{"compound": "amorphous Al2O3 with 7.2 OH/nm²", "system": "reaction O-[C4H12NSi]* + Mo(NtBu)2(NMe2)2 → O-Mo(NtBu)2(NMe2)* + [C4H12NSi]NMe2 (Mo(NtBu)2(NMe2)2 = bis(tert-butylimido)bis(dimethylamido)molybdenum) at a full inhibitor layer of bis(dimethylamino)dimethylsilane (bound by SiMe2(NMe2)2 + H* → SiC4H12N* + C2H7N; 1.8 per nm²), 1.11 nm² cell", "method": "optB88-vdW//r2SCAN+rVV10", "remark": "not checked against measurements; a higher saddle may lie on the way; an unconfirmed saddle; crowded by its periodic images; one patch of a glass that a learned potential made; the slab has a lower form", "surface reaction barrier starting from the adsorbed state [eV]": 3.36}
{"compound": "non-crystalline In-Ga oxide of metal composition In:Ga = 1:2", "system": "Ga atom (bonded to 4 O; 3.30 Å from the defect) (the lower in coupling of 2 such) at an O vacancy (charge +2; the missing O was bonded to 4 Ga; nearest metals Ga at 2.1 Å, Ga at 2.1 Å, Ga at 2.1 Å, Ga at 2.2 Å and Ga at 3.3 Å)", "method": "DFT (r2SCAN)", "remark": "such values missed their lab check; a learned potential made the glass", "C_Q (e²qQ/h) of ⁷¹Ga [MHz]": -16.3, "η_Q": 0.65}